## orthorhombic La2ZnAg7 (Amm2)
r²SCAN results
formation energy: -0.17 eV per atom

## tetragonal TiCo2Al3 (110) surface (P4/mmm), 7.9 Å film
r²SCAN results
net magnetic moment: 0.30 μB per atom

## hexagonal MnNi3 (0001) surface (P63/mmc), 6.1 Å film
r²SCAN results
calculated band gap: 0.00 eV
measured: bulk MnNi3 (ordered fcc, Pm-3m): band gap 0 eV (metallic, no gap)

## tetragonal FeCu2Al4 (101) surface (I4/mmm), 11.5 Å film
LDA results
work function: 4.65 eV